DFT results

AsI3 [R-3]; vdW-DF3-opt2 (remark: it relaxed far from the starting structure); calculated VBM–CBM gap: 1.9 eV [observed: band gap 2.08 eV (293 K, indirect, optical absorption)]